DFT results

## C$_2$SiZr$_3$ in P6$_3$/mmc, no. 194, neutral missing carbon atom (V$_\text{C}$), 36-atom cell, from the pure elements
SevenNet-0 (machine-learned potential) results
E$_{form}$: 1.6 eV

## LaN$_3$TaZr in P2$_1$/m, no. 11, neutral lanthanum-on-zirconium antisite defect (La$_\text{Zr}$), 24-atom cell, from the pure elements
DFT-PBEsol results
E$_{form}$: 2.1 eV

## Nb$_2$Si$_2$V in P4/mbm, no. 127, neutral missing niobium atom (Va$_\text{Nb}$), 30-atom cell, from the pure elements
DFT-r2SCAN results
E$_{form}$: 2.9 eV

## Al$_3$CoNi$_3$Pt in Pm, no. 6, neutral missing nickel atom (V$_\text{Ni}$) (site 1 of 3), 24-atom cell, from the pure elements
SevenNet-0 (machine-learned potential) results
E$_{form}$: 0.9 eV

## La2AgAl7 in P-4m2, neutral La interstitial, 30-atom cell, from the pure elements
DFT-HSE06 results
remark: doubtful: it includes the strain energy of another functional's geometry
E$_{form}$: 3.9 eV

## AgPd$_{12}$Y$_3$ in P4/mmm, no. 123, neutral missing yttrium atom (V$_\text{Y}$) (site 2 of 2), 32-atom cell, from the pure elements
r2SCAN+rVV10 results
E$_{form}$: 5.5 eV

## Ni$_9$Si$_2$Ta in P4/mmm, no. 123, neutral missing tantalum atom (V$_\text{Ta}$), 48-atom cell, from the pure elements
SevenNet-0 (machine-learned potential) results
E$_{form}$: 2.3 eV

## SSi, neutral missing silicon atom (V$_\text{Si}$) in a sheet, 48-atom cell, Si-rich
SOGGA results
remark: doubtful: it includes the strain energy of another functional's geometry
E$_{form}$: 1.3 eV

## IrPdRh in P$\bar{3}$m1, no. 164, neutral missing rhodium atom (V$_\text{Rh}$), 54-atom cell, from the pure elements
DFT-r2SCAN results
remark: doubtful
E$_{form}$: 1.8 eV

## AgTeF6 in Fm-3m, neutral Ag vacancy, 32-atom cell, from the pure elements
DFT-HSE06 results
remark: doubtful: it includes the strain energy of another functional's geometry
E$_{form}$: -0.1 eV

## Ag$_3$Hf$_2$Pd in P4mm, no. 99, neutral missing hafnium atom (V$_\text{Hf}$) (next to 9 Ag and 1 Pd), 24-atom cell, from the pure elements
DFT-HSE06 results
remark: doubtful: it includes the strain energy of another functional's geometry
E$_{form}$: 1.3 eV

## half-Heusler GeIrNb in F$\bar{4}$3m, no. 216, neutral missing germanium atom (V$_\text{Ge}$), 48-atom cell, from the pure elements
DFT-HSE06 results
remark: doubtful: it includes the strain energy of another functional's geometry
E$_{form}$: 5.6 eV

## Sn4S4Se3Te in Pm, neutral S vacancy (site 3 of 4), 24-atom cell, from the pure elements
rev-vdW-DF2 results
remark: doubtful: it includes the strain energy of another functional's geometry
E$_{form}$: 1.1 eV

## Sr5Cu3 in Fmmm, neutral Cu vacancy (8-fold site), 32-atom cell, Cu-rich
PET-OMat-S (machine-learned potential) results
E$_{form}$: 0.3 eV

## CaN$_2$Sn in R$\bar{3}$m, no. 166, neutral interstitial lithium (Li$_\text{i}$), 28-atom cell, from the pure elements
DFT-HSE06 results
remark: doubtful: it includes the strain energy of another functional's geometry
E$_{form}$: 3.7 eV

## AsIn$_3$Sb$_2$ in Cm, no. 8, neutral indium-on-arsenic antisite defect (In$_\text{As}$) (5-fold site), 24-atom cell, from the pure elements
PET-OMat-S (machine-learned potential) results
E$_{form}$: 0.2 eV

## MnPt$_{12}$Ti$_3$ in P4/mmm, no. 123, neutral missing titanium atom (V$_\text{Ti}$) (site 1 of 2), 32-atom cell, from the pure elements
SevenNet-0 (machine-learned potential) results
E$_{form}$: 3.3 eV

## CaCuIn in P31m, neutral Cu vacancy (next to 3 Ca and 6 In), 27-atom cell, from the pure elements
r2SCAN+SOC results
E$_{form}$: 0.3 eV

## AlIr$_2$SrTa in I$\bar{4}$m2, no. 119, neutral aluminum-on-iridium antisite defect (Al$_\text{Ir}$), 25-atom cell, from the pure elements
DFT-PBEsol results
E$_{form}$: 1.5 eV

## MgZn5O6 in P-4m2, neutral H interstitial, 48-atom cell, from the pure elements
MACE-MPA-0 (machine-learned potential) results
E$_{form}$: 0.8 eV

## NbW2S3Te3 in Cm, neutral W vacancy (10-fold site), 27-atom cell, from the pure elements
rVV10 results
E$_{form}$: 2.7 eV

## AsNaSr in F$\bar{4}$3m, no. 216, neutral missing sodium atom (V$_\text{Na}$), 24-atom cell, from the pure elements
r2SCAN+D4 results
remark: doubtful: it includes the strain energy of another functional's geometry
E$_{form}$: 2.1 eV

## ordered W$_{0.625}$Mo$_{0.375}$ in R32, no. 155, neutral missing molybdenum atom (V$_\text{Mo}$), 32-atom cell, W-rich
DFT-PBEsol results
E$_{form}$: 4.0 eV

## Cu$_2$Li$_2$S$_4$Ti in I$\bar{4}$2m, no. 121, neutral missing copper atom (V$_\text{Cu}$), 36-atom cell, from the pure elements
MACE-MPA-0+D3(BJ) (machine-learned potential) results
E$_{form}$: 0.8 eV

## Ga$_3$PdRh$_2$Sc$_3$ in P31m, no. 157, neutral missing gallium atom (V$_\text{Ga}$), 27-atom cell, from the pure elements
vdW-DF3-opt2 results
remark: doubtful: it includes the strain energy of another functional's geometry
E$_{form}$: 2.0 eV

## PdTiZn$_2$ in F$\bar{4}$3m, no. 216, neutral missing zinc atom (V$_\text{Zn}$) (next to 4 Pd and 4 Zn), 32-atom cell, from the pure elements
WC results
remark: doubtful: it includes the strain energy of another functional's geometry
E$_{form}$: 2.6 eV

## Pt7Cu2 in P-31m, neutral B interstitial, 27-atom cell, Pt-rich
PET-MAD-S 1.6 (machine-learned potential) results
E$_{form}$: -0.1 eV

## K$_2$PdSe$_2$ in Immm, no. 71, neutral missing selenium atom (V$_\text{Se}$), 35-atom cell, from the pure elements
DFT-HSE06 results
E$_{form}$: 2.7 eV

## Al$_2$Ga$_2$Mg in I4/mmm, no. 139, neutral magnesium-on-aluminum antisite defect (Mg$_\text{Al}$), 45-atom cell, from the pure elements
AM05 results
remark: doubtful: it includes the strain energy of another functional's geometry
E$_{form}$: -0.1 eV

## BaCuK$_2$N$_6$O$_{12}$ in Fmmm, no. 69, neutral missing oxygen atom (V$_\text{O}$) (site 3 of 3), 44-atom cell, from the pure elements
DFT-r2SCAN results
E$_{form}$: 2.0 eV

## CO$_5$Ti$_4$ in P$\bar{1}$, no. 2, neutral missing oxygen atom (V$_\text{O}$) (site 3 of 3), 30-atom cell, from the pure elements
WC results
remark: doubtful: it includes the strain energy of another functional's geometry
E$_{form}$: 5.4 eV

## Ba$_2$Cu$_4$Sb$_3$Sn in P$\bar{4}$m2, no. 115, neutral interstitial boron (B$_\text{i}$), 30-atom cell, from the pure elements
DFT-HSE06 results
remark: doubtful: it includes the strain energy of another functional's geometry
E$_{form}$: 2.6 eV